{"formula": "MgCdZn₂Se₄ (001) surface", "sg": "I-42m", "xc": "r2SCAN", "specific surface energy [J m-2]": 0.52}
{"formula": "pyrochlore bismuth ruthenate (331) surface", "xc": "r2SCAN", "specific surface energy [J m-2]": 0.93}
{"formula": "perovskite calcium stannate (100) surface", "xc": "r2SCAN", "specific surface energy [J m-2]": 1.49}
{"formula": "Mg₆SiO₈ (211) surface", "sg": "Fm-3m", "xc": "r2SCAN", "specific surface energy [J m-2]": 2.25}
{"formula": "realgar (As4S4)", "sg": "P21/c", "case": "(001) surface", "xc": "r²SCAN+rVV10", "remark": "perhaps lowered by a distortion", "specific surface energy [J m-2]": 0.21}
{"formula": "C40 tantalum disilicide (21-30) surface", "sg": "P6₄22", "xc": "r2SCAN", "specific surface energy [J m-2]": 2.36}
{"formula": "Zr3GeO8", "sg": "I-42m", "case": "(001) surface", "xc": "r2SCAN", "specific surface energy [J m-2]": 1.34}
{"formula": "double perovskite Sr₂CrSbO₆ (11-1) surface", "sg": "C2/m", "xc": "r²SCAN+U", "specific surface energy [J m-2]": 1.40}
{"formula": "D024 TiPd₃ (10-11) surface", "xc": "r2SCAN", "specific surface energy [J m-2]": 1.98}
{"formula": "VNiGe (101) surface", "sg": "Pnma", "xc": "r2SCAN", "specific surface energy [J m-2]": 2.00}
{"formula": "Fe₂Co₃ (107) surface", "sg": "I4/mmm", "xc": "r2SCAN", "specific surface energy [J m-2]": 2.81}
{"formula": "α-aluminium fluoride (01-12) surface", "xc": "r2SCAN", "remark": "may be polar", "specific surface energy [J m-2]": 2.73}
{"formula": "MnTiO3", "sg": "R3c", "case": "(10-14) surface", "xc": "r²SCAN+U", "specific surface energy [J m-2]": 1.28}
{"formula": "Mg₁₄ZnGa (0001) surface", "sg": "P-6m2", "xc": "r2SCAN", "specific surface energy [J m-2]": 0.59}
{"formula": "Th₃B₂C₃ (22-1) surface", "sg": "P2/m", "xc": "PBEsol", "specific surface energy [J m-2]": 1.32}
{"formula": "Ba3SiO5", "sg": "I4/mcm", "case": "(112) surface", "xc": "r2SCAN", "remark": "may be polar", "specific surface energy [J m-2]": 1.47}